First-principles data

gaseous borazine, N atom (bonded to H and 2 B; one of 3 alike), isolated molecule | r²SCAN+rVV10 | d(N–H) 1.01 angstrom | d(N–B) 1.43 angstrom
Mn6 cluster adsorbed on monolayer MoS₂, most stable structure located, not reacted with the substrate | HSE06+D3(BJ)//r²SCAN+rVV10 (remark: the same calculation in r2SCAN+rVV10 missed its lab check) | Eb/n relative to isolated adatoms (positive = attractive) 0.64 eV | cluster binding energy per atom with respect to atoms in vacuum (> 0 if bound) 1.56 eV